Q: What does r²SCAN give for SrPd in Cmcm?
A: The mean phonon frequency (Sr) is 102 cm-1 and the mean phonon frequency (Pd) is 87 cm-1.

Task: estimate the r²SCAN result for YGeF7 in P21/c.
Answer: mean phonon frequency (Y) 199 cm-1, mean phonon frequency (Ge) 322 cm-1 and mean phonon frequency (F) 326 cm-1

Q: What does r²SCAN give for Al4SiO8 in C2/m?
A: The mean phonon frequency (Al) is 461 cm-1, the mean phonon frequency (Si) is 483 cm-1 and the mean phonon frequency (O) is 546 cm-1.

Q: What does r²SCAN give for Li2WO4-IV in C2/c?
A: The mean phonon frequency (Li) is 358 cm-1, the mean phonon frequency (W) is 188 cm-1 and the mean phonon frequency (O) is 468 cm-1.

Task: estimate the r²SCAN result for Ta5N6 in P63/mcm.
Answer: mean phonon frequency (Ta) 161 cm-1 and mean phonon frequency (N) 558 cm-1

Q: What does r²SCAN give for Ca3Sc2(SeO3)6 in R-3c?
A: The mean phonon frequency (Ca) is 185 cm-1, the mean phonon frequency (Sc) is 282 cm-1, the mean phonon frequency (Se) is 254 cm-1 and the mean phonon frequency (O) is 427 cm-1.

Task: estimate the r²SCAN result for PaPt5 in F-43m.
Answer: mean phonon frequency (Pa) 88 cm-1 and mean phonon frequency (Pt) 112 cm-1

Q: What does r²SCAN+U give for Ba2Mo3O10 in C2/m?
A: The mean phonon frequency (Ba) is 89 cm-1, the mean phonon frequency (Mo) is 253 cm-1 and the mean phonon frequency (O) is 423 cm-1.

Q: What does r²SCAN give for W3Mo in Immm?
A: The mean phonon frequency (W) is 158 cm-1 and the mean phonon frequency (Mo) is 219 cm-1.

Task: estimate the r²SCAN result for Al2CrS4 in I-4.
Answer: mean phonon frequency (Al) 330 cm-1, mean phonon frequency (Cr) 164 cm-1 and mean phonon frequency (S) 253 cm-1

Q: What does r²SCAN+U give for Ba4MnSn3O12 in Im-3m?
A: The mean phonon frequency (Ba) is 117 cm-1, the mean phonon frequency (Mn) is 288 cm-1, the mean phonon frequency (Sn) is 218 cm-1 and the mean phonon frequency (O) is 376 cm-1.

Task: estimate the r²SCAN+rVV10 result for BaSn2S5 in Pccn.
Answer: mean phonon frequency (Ba) 78 cm-1, mean phonon frequency (Sn) 141 cm-1 and mean phonon frequency (S) 231 cm-1